Calculated properties

PBEsol run on orthorhombic LaPdH₄ [Cmcm] finished: net spin moment = 0.00 Bohr magnetons per atom
PBE run on BaIr2B2 [I4/mmm] finished: net spin moment = 0.00 Bohr magnetons per atom
r2SCAN+rVV10 run on Na2W2O7 [Cmc21] finished: net spin moment = 0.00 Bohr magnetons per atom
PBEsol run on K2NbSbO6 [Fm-3m] finished: net spin moment = 0.00 Bohr magnetons per atom
r2SCAN run on SrNi2 [P6/mmm] finished: net spin moment = 0.00 Bohr magnetons per atom
r2SCAN run on orthorhombic Sr₄InGe₃ [Pmm2] finished: net spin moment = 0.00 Bohr magnetons per atom
PBE run on hexagonal LiMgGa [P-62m] finished: net spin moment = 0.00 Bohr magnetons per atom
r2SCAN run on orthorhombic NaTl₄ [Immm] finished: net spin moment = 0.00 Bohr magnetons per atom
r2SCAN+rVV10 run on rhombohedral Sn₂P₂Se₆ (tin hexaselenohypodiphosphate) [R-3] finished: net spin moment = 0.00 Bohr magnetons per atom
r2SCAN run on cubic LiCu₂Ga [Fm-3m] finished: net spin moment = 0.00 Bohr magnetons per atom
r2SCAN run on trigonal ScTiMo₂C₄ [P-3m1] finished: net spin moment = 0.00 Bohr magnetons per atom
r2SCAN+rVV10 run on cubic RbIn₂AsF₆ [F-43m] finished: net spin moment = 0.00 Bohr magnetons per atom